HSE06 run on zinc-blende Si₀.₅Ge₀.₅ (F4̄3m), Fe at an interstitial site (Feᵢ), an ordered alloy, charge 0, spin 1, about Td symmetry, nucleus: Ge with 4 Si at 2.39 to 2.42 Å and 1 Fe at 2.80 Å, 2.8 Å from the atom with the most spin, mean of 6 alike finished: net spin on the atom (in its Voronoi cell) = -0.036 electrons, net s spin on the atom (in its PAW sphere) = 0.002 electrons, net p spin on the atom (in its PAW sphere) = -0.017 electrons, net d spin on the atom (in its PAW sphere) = 0.001 electrons
B2GP-PLYP-D3(BJ)//ωB97X-D3(BJ) run on the gas-phase dissociation SnMeF → SnMe + F (remark: not checked against measurements) finished: bond dissociation energy at 0 K = 5.06 eV
r2SCAN run on TaB2 (P6/mmm), Co migration by the vacancy mechanism, on Ta's site, paired with a vacancy of Ta (remark: not checked against measurements; the ideal crystal is unstable in this method; an upper bound; activation energies built on it missed their lab check) finished: migration barrier (within the (001) plane) = 4.66 eV, upper bound on the migration barrier (in all three dimensions) = 6.85 eV, top of the highest hop in which the guest moves (above the lowest guest-vacancy pair) = 0.84 eV
B3LYP-D4/C-PCM run on third transition state in the aqueous cleavage of the Si-N bond of Si(NHSiH3)2(OH)-NHSiH3 (a cluster model of silicon nitride) by NH2OH (by its O), 3 further explicit waters, etchant at 1 mol/L, associative path; at this point: Si-N breaks finished: Si-N distance (bond to the leaving group) = 2.567 Å, magnitude of the imaginary frequency = 114 cm-1
scalar-relativistic Hartree-Fock run on single gas-phase pair of neutral F and Os atoms, lowest electronic state found, classical scattering by the repulsive part of the potential, by centre-of-mass energy (remark: not checked against measurements) finished: momentum-transfer cross section (at 100 eV) = 3.00 Å², momentum-transfer cross section (at 300 eV) = 1.84 Å², momentum-transfer cross section (at 1000 eV) = 0.989 Å², momentum-transfer cross section (at 3000 eV) = 0.490 Å²
ωB97M-V/SMD//B3LYP-D4 run on first transition state in the aqueous cleavage of the Si-C bond of Si(OH)3-CH2CH2SiH3 (a cluster model of SiC or SiCO) by F⁻, 3 further explicit waters, etchant at 1 mol/L, associative path; at this point: Si-F forms finished: Si-C Wiberg bond order (bond to the leaving group) = 0.75, intrinsic atomic orbital charge on the central Si = 1.82 e, intrinsic atomic orbital charge on the leaving C = -0.73 e, Si-F Wiberg bond order (forming bond) = 0.19
r2SCAN run on HfO₂ (Pca2₁), interstitial Al diffusion, path: the lowest for long-range travel along one line, charge +1 (remark: not checked against measurements) finished: migration barrier = 2.15 eV, slope of the migration barrier with tensile biaxial strain in the (001) plane = -50 meV/%, slope of the migration barrier with tensile strain under uniaxial stress along [100] = -11 meV/%
transition-state theory on optB88-vdW//r²SCAN+rVV10 run on SiOCH, modeled as methylated amorphous SiO₂ with 2.8 Si-CH₃ and 1.4 OH per nm², reaction [C4H9O3P]H* + Ru(EtCp)(dmpd) → [C4H9O3P]Ru(EtCp)* + Hdmpd (Ru(EtCp)(dmpd) = (2,4-dimethylpentadienyl)(ethylcyclopentadienyl)ruthenium) at a full inhibitor layer of butylphosphonic acid (bound by BuPO3H2 + OH* → PC4H10O3* + H2O; 0.7 per nm²), 1.45 nm² cell, gas at 10 Pa (remark: not checked against measurements; from a constrained structure, not a true saddle; one patch of a glass that a learned potential made; the slab may have a lower form; the top may be a constrained point on the way into the layer; with estimated vibrations) finished: log10 of the net rate per site in s⁻¹, ignoring competing reactions (150 °C) = -8.8, log10 of the net rate per site in s⁻¹, ignoring competing reactions (250 °C) = -7.4, log10 of the net rate per site in s⁻¹, ignoring competing reactions (350 °C) = -6.4
HSE06 (partly with r²SCAN force constants) + T-matrix and Boltzmann transport run on 3C-SiC (F4̄3m), Fe dopant on a C site (Fe_C), neutral, Fe relaxed off the site, like an interstitial beside a vacancy (remark: the same calculation in r2SCAN missed its lab check; may not be converged in the phonon mesh; from a small supercell, whose images affect the defect strongly) finished: lattice thermal conductivity at 300 K (1e17 defects/cm³) = 538 W/(m K), lattice thermal conductivity at 300 K (1e18 defects/cm³) = 513 W/(m K), lattice thermal conductivity at 300 K (1e19 defects/cm³) = 389 W/(m K), lattice thermal conductivity at 300 K (1e20 defects/cm³) = 186 W/(m K)
HSE06-D3(BJ)//r²SCAN+rVV10 run on Si(100)-(2×1), with one H on each dimer atom, etch step (*Si)2(*SiH)Si(CH3) + HCl(g) → (*Si)2SiCl(CH3) + *SiH2 (HCl breaking the Si-Si dimer bond), 1.18 nm² cell (remark: r2SCAN+rVV10 missed its lab check on barriers) finished: activation barrier (from the adsorbed state) = 1.35 eV, transition-state energy (relative to the separated reactants) = 1.17 eV, reverse barrier = 1.85 eV, overall barrier (largest rise from any state to a later one) = 1.35 eV
PBEsol run on Mg on the Ni site at the (110) twin boundary in MnP-type NiSi, one solute atom per 0.68 nm² (remark: not checked against measurements; the fracture surfaces are metastable) finished: Rice-Wang change in the work of separation per solute atom (negative if embrittling) (solute left where the cleavage finds it) = -2.25 eV
r2SCAN run on amorphous ternary oxide containing indium and gallium in a mole ratio of 1 to 1, O atom (bonded to 1 In and 2 Ga; to 2 In and 2 Ga without the defect; 3.39 Å from the defect) at interstitial H (charge +1; as a hydroxyl; nearest metals In at 2.7 Å, In at 2.7 Å, In at 2.7 Å, Ga at 3.0 Å and In at 3.3 Å) (remark: such values missed their lab check; a learned potential made the glass) finished: quadrupole coupling C_Q of ¹⁷O = 5.09 MHz, field-gradient asymmetry η = 0.15
ωB97X-D3(BJ) run on gaseous WCl4(OH)⁺, singlet, cation of: tetrachloro(hydroxo)tungsten finished: zero-point energy = 0.519 eV, lowest harmonic wavenumber = 31 cm-1, highest harmonic wavenumber = 3834 cm-1
r²SCAN+rVV10 run on rutile TiO2 with 1 Al for Ti and 1 Ta for Ti in 8 formula units, lowest arrangement found, (110) film clamped to the lattice of MoO2, space group Cm (remark: not checked against measurements; for one orientation of the dopants) finished: mean bond length of Ti = 1.921 Å, shortest bond of Ti = 1.813 Å, effective coordination number of Ti = 5.5, largest displacement of Ti from its ideal site = 0.26 Å, mean bond length of Al = 1.864 Å, shortest bond of Al = 1.851 Å
one-shot HSE06 on r²SCAN+rVV10 orbitals and geometries run on freestanding Hf₀.₅Zr₀.₅O₂ membrane with (011) faces and 10 cation layers, derived from the polar oIII polymorph (Pca2_1), polar axis c, Hf and Zr in alternate planes, bare (remark: not checked against measurements; includes the effect of the field from its faces' net charge; it may have no barrier to the lower form; only metastable) finished: excess energy per surface area (mean of both faces, relative to the crystal) = 1.807 J/m², energy relative to the bulk monoclinic (P21/c) phase = 488.8 meV per cation
r2SCAN run on Nb₂B₃ (Cmcm) (remark: not checked against measurements) finished: share of the Fermi surface area (open sheets) = 88 %, share of the Fermi surface area (closed electron pockets) = 10 %, share of the Fermi surface area (closed hole pockets) = 2 %
PBEsol run on NH₂/NH-terminated β-Si₃N₄(0001) (6.0 NH₂ nm⁻², 6.0 NH nm⁻²), band of the rock of NH2 bonded to Si (one mode per cell) at the reacting site before the step N-H* + SiH3(NiPr2) → N-SiH3* + HNiPr2, 1.5 nm² cell (remark: not checked against measurements; less sure, as it couples to atoms that were held; rough, from few k-points) finished: infrared intensity (per cell, summed over both in-plane directions) = 35 km/mol
LAK on r²SCAN geometries run on amorphous Ga2O3, Ga atom (bonded to 4 O at 1.83 to 1.90 Å), defect-free, quenched sample 4 (remark: such values missed their lab check; a learned potential made the glass) finished: quadrupole coupling C_Q of ⁷¹Ga = 13.6 MHz
PBE0-D3(BJ)//ωB97X-D3(BJ) run on gas-phase dissociative ionization e⁻ + TiCl(OMe) → Ti(OMe)⁺ + Cl + 2 e⁻ (remark: not checked against measurements) finished: thermochemical threshold energy at 0 K = 11.32 eV
LDA run on R-type 2L-WSe₂ in a sliding-induced stacking transition from AbA BcB to AbA CaC, under a vertical pressure of 8 GPa, sites lettered from the bottom, anions in capitals (remark: the same calculation in r2SCAN+rVV10 missed its lab check) finished: width of a shear domain wall (Frenkel-Kontorova model) = 1.96 nm
r2SCAN run on alpha-Al₂O₃ (R3̄c), Co dopant on an Al site (Co_Al), neutral finished: distance from Co to O (the 3 nearest O) = 1.92 Å, stretching force constant between Co and O (the 3 nearest O) = 8.0 eV/Å², distance from Co to O (the 4th to 6th nearest O) = 1.93 Å, stretching force constant between Co and O (the 4th to 6th nearest O) = 6.8 eV/Å²
RPBE//rev-vdW-DF2 run on ligand-dissociation step Mo(cyclo[CCHCHCHCHCH])(CO)₃* ⟶ Mo(CO)₃* + cyclo[CCHCHCHCHCH]* at the Mo(110) surface finished: activation barrier from the adsorbed reactant = 0.76 eV
transition-state theory on r²SCAN+rVV10 run on Ru (0001), bare, reaction AlMe3 → C3H8Al* + H* (by C-H scission; AlMe3 = trimethylaluminium) at a full inhibitor layer of acetic acid (bound by AcOH → C2H3O2* + ½ H2; 7.6 per nm²), 1.57 nm² cell, gas at 10 Pa (remark: not checked against measurements; from a constrained structure, not a true saddle; the final products' energy is unknown; the inhibitors move aside, over an unknown barrier; with estimated vibrations) finished: log10 of the net rate per site in s⁻¹, ignoring competing reactions (150 °C) = -27.4, log10 of the net rate per site in s⁻¹, ignoring competing reactions (250 °C) = -22.5, log10 of the net rate per site in s⁻¹, ignoring competing reactions (350 °C) = -19.0
HSE06+D3(BJ)//r²SCAN+rVV10 run on 2-atom Ta cluster on the bare GaAs(110) surface, lowest form found, including any reaction with the surface (remark: the same calculation in r2SCAN+rVV10 missed its lab check; may include a change of the surface itself; it reacts with the surface, and a lower structure may well be missing) finished: binding energy per atom against isolated adatoms (positive if bound) = 0.91 eV, binding energy per atom against free atoms (positive if bound) = 6.15 eV
r²SCAN+rVV10 run on layered hexagonal AlN alloyed with In (8.33% of the cation sublattice), flat layers imposed, clamped to the wurtzite phase's (0001) plane at -1% biaxial strain, one quasi-random Al44In4N48 cell (remark: not checked against measurements) finished: energy relative to the wurtzite film = 554.2 meV per formula unit
DD-r²SCAN run on InGaZnO₄ (P2/m), Rh dopant on a Ga site (Rh_Ga), with its cations ordered, net spin 1 μB at charge +1 and 2 μB at charge 0 (remark: such values missed their lab check) finished: vertical emission energy if radiative (electron capture at charge +1) = 0.91 eV, vertical photoionization energy (electron release from charge 0) = 3.36 eV, vertical emission energy if radiative (hole capture at charge 0) = 0.72 eV, vertical photoionization energy (hole release from charge +1) = 3.17 eV
ωB97M-V//ωB97X-D3(BJ) run on the gas-phase reaction HfCp2Cl2 + Si(O)(OSiH3)2 → Hf(OSi(OSiH3)2(cyclo[CHCHCHCHCH]))CpCl2, second reactant: a molecular model of a silanone, which is an Si=O; surface modeled: silica (remark: not checked against measurements) finished: reaction enthalpy at 298 K = -243.2 kJ/mol, Gibbs energy of reaction at 100 °C and 1 bar = -174.3 kJ/mol, Gibbs energy of reaction at 200 °C and 1 bar = -154.4 kJ/mol, Gibbs energy of reaction at 300 °C and 1 bar = -134.4 kJ/mol, Gibbs energy of reaction at 400 °C and 1 bar = -114.5 kJ/mol
r2SCAN run on Be atom occupying an Ti site in amorphous Ti₄₂C₁₇N₄₁, mean over sites (remark: not checked against measurements; a learned potential made the glass) finished: substitution energy (against bulk Be and bulk Ti) = 2.07 eV
r2SCAN run on Rh (Fm-3m), free-standing 0.67 nm thick (110) film, 5 atomic layers, with 9.8 O atoms/nm² adsorbed in an ordered layer on the top face (remark: not checked against measurements; magnetic here, unlike the bulk, perhaps spuriously) finished: adsorption energy per O atom (against ½ O2, negative if bound, without zero-point energy) = -1.61 eV
r²SCAN + T-matrix and Boltzmann transport run on zinc-blende InP (F-43m), Al on In's site, neutral (remark: this method missed its lab check) finished: lattice thermal conductivity at 300 K (1e17 defects/cm³) = 64.1 W/(m K), lattice thermal conductivity at 300 K (1e18 defects/cm³) = 63.2 W/(m K), lattice thermal conductivity at 300 K (1e19 defects/cm³) = 56.4 W/(m K), lattice thermal conductivity at 300 K (1e20 defects/cm³) = 33.4 W/(m K), lattice thermal conductivity at 300 K (1e21 defects/cm³) = 13.5 W/(m K)
r2SCAN run on Al on Ga's site near the interface of amorphous Al2O3 on amorphous InGaZnO4, 0.4 Å into the amorphous InGaZnO4 from interface 1 (remark: one site in one model; shallow levels aren't counted) finished: stable charge across the gap of amorphous InGaZnO4 = 0.00 e
PBEsol run on Pb (Fm3̄m), step running along the [011] direction on the (100) facet, unreconstructed, one layer high, from the vicinal (9 -1 1) surface with terraces 15.7 Å wide (remark: rough, as it depends on the slab's thickness; such dipoles came out smaller than the few measured ones) finished: step dipole moment per period (positive if it lowers the work function) = 0.033 D